Simulation summary

We ran DD-PBE0 on HSE06 geometries on F on O's site next to Y on Hf's site in monoclinic HfO2 in P21/c (charge +1, spin 1/2, on the O site with 3 Hf at a mean 2.08 Å, about C1 symmetry) and found that its combined contribution of all fluorine atoms to the net spin magnetisation is 0.00 electrons, its combined contribution of all hafnium atoms to the net spin magnetisation is -0.04 electrons, its combined contribution of all oxygen atoms to the net spin magnetisation is 1.03 electrons and its combined contribution of all yttrium atoms to the net spin magnetisation is 0.00 electrons.